Calculated properties

PBEsol gives the (110) surface plane of Ba6Bi3O (Cmc21) a work function Φ of 2.38 eV.

When Sr (Fm-3m) is measured, the work function is 2.74 eV (mean of literature values, surface cleanliness less certain). r2SCAN predicts that the (110) surface plane of Sr (Fm-3m) has a work function Φ of 2.63 eV.

PBEsol predicts that Nd2NiSb4 (P-4m2) has a f → unoccupied band transition energy within Hubbard-I of 5.1 eV.

r2SCAN predicts that the (100) surface plane of ordered Ba0.5Sr0.5PbO3 (Pmc21) has an E_vac − E_VBM of 4.54 eV.

r2SCAN gives CaPd (Cmcm) a D_calc of 5.25 g/cm³, a cohesive energy of 3.77 eV atom⁻¹ and a DOS(EF) of 0.299 per eV per atom.

r²SCAN+rVV10 predicts that Sr4Sn3O10 (I4/mmm) has a shear elastic modulus of 89 GPa and a Young modulus of 223 GPa.

r²SCAN+U predicts that the (001) surface plane of Ba2Sr6MnTi7O24 (Cmm2) (remark: perhaps lowered by a distortion) has an E_surf of 1.54 J m-2.

HSE06 gives HgBeTe2 (I-42d) a calculated band gap Eg of 1.88 eV.

r²SCAN+U predicts that the (10-10) surface plane of HfVBr6 (P-31m) has an E_vac − E_VBM of 6.33 eV.

Boltzmann equation in r²SCAN+rVV10 gives Li2HfP2 (P-3m1) (remark: without scattering by electrons) a lattice thermal conductivity anisotropy ratio κ_max/κ_min at 300 K (BTE, r2SCAN) of 1.77, a smallest principal value of the lattice thermal conductivity tensor at 300 K from the Boltzmann transport equation with r²SCAN of 5.46 W m-1 K-1 and an average κ_lat (r2SCAN+vdW, 300 K) of 8.25 W m-1 K-1.

r²SCANh predicts that Gd3CuO6 (P-1) has a largest site-resolved magnetic moment of 6.88 μB, a magnetization of 0.00 T and a magnetic energy difference ΔE = E_other − EFM (lowest-energy other order) of -3 meV per magnetic atom.

r²SCAN+D4 gives Pt3Se4 (C2/m) a calculated band gap Eg of 0.00 eV.

PBEsol predicts that Ca2SiSe4 (Pnma) (temperature: 300) has a largest eigenvalue of the κl tensor at 300 K (Peierls–Boltzmann equation, DFT-PBEsol) of 2.33 W m-1 K-1, an average κL at 300 K without isotope scattering (PBEsol, phonon BTE) of 1.74 W m-1 K-1, a τ_4ph⁻¹/τ_tot⁻¹ of heat-carrying modes (300 K, BTE, PBEsol) of 12.0 %, a MFP above which phonons contribute half of κL at 300 K from the Boltzmann transport equation with PBEsol of 19.9 nm, a κL along a at 300 K (PBEsol, phonon BTE) of 1.06 W m-1 K-1 and a BTE-calculated LTC parallel to the b axis at 300 K using the PBEsol functional of 1.71 W m-1 K-1.

r2SCAN predicts that SrMgCl4 (I41/a) has a total magnetic moment per atom of 0.00 μ_B/atom.

r²SCAN+rVV10 predicts that Er2GaSe (Cmcm) has a shear elastic modulus of 55 GPa and a Young modulus of 136 GPa.

HSE06 predicts that AgMg2GaSe4 (I-42m) has a calculated band gap Eg of 2.49 eV.